First-principles data

At the phonons alone in r2SCAN, at 300 K level, MgZr₃N (space group Pm3̄m) shows a r2SCAN electron mean free path at room temperature, including any spin-orbit correction of 5.1 nm and a resistivity due to electron-phonon scattering at room temperature of 33.14 uOhm cm. According to phonons alone in r2SCAN, at 300 K, YB₂C₂ (space group I4/mcm) has a r2SCAN electron mean free path at room temperature, including any spin-orbit correction of 9.2 nm and a resistivity due to electron-phonon scattering at room temperature of 17.88 uOhm cm. At the the Boltzmann equation for a metal (on r2SCAN's electron-phonon coupling, with PBEsol's spin-orbit correction) level, Sr₇Bi₃O₂ (space group I4/mmm) shows a r2SCAN electron mean free path at room temperature, including any spin-orbit correction of 6.6 nm, a resistivity due to electron-phonon scattering at room temperature of 107.18 uOhm cm, a 300 K resistivity of 8-nm-wide square nanowires from r2SCAN, corrected for spin-orbit interaction where applicable of 133.6 uOhm cm, an electron Drude lifetime τD at room temperature from r2SCAN, with spin–orbit correction if any of 13.1 fs, a maximum-to-minimum directional resistivity ratio from r2SCAN with any spin-orbit coupling correction of 2.63 and a r2SCAN electron-phonon resistivity at room temperature in the lowest-resistivity direction, including any SOC correction of 85.02 uOhm cm. According to the Boltzmann equation for a metal (on r2SCAN's electron-phonon coupling, with PBEsol's spin-orbit correction), CsHf3Bi4Sb (space group P3m1) has a r2SCAN electron mean free path at room temperature, including any spin-orbit correction of 3.4 nm, a phonon-limited electrical resistivity at room temperature (r2SCAN, including any spin-orbit correction) of 71.52 uOhm cm, a 300 K resistivity of 8-nm-wide square nanowires from r2SCAN, corrected for spin-orbit interaction where applicable of 57.5 uOhm cm, an electron Drude lifetime τD at room temperature from r2SCAN, with spin–orbit correction if any of 6.0 fs, a resistivity anisotropy ρ_max/ρ_min of 51.25 and a ρph(300 K) along the most conductive axis of 48.14 uOhm cm.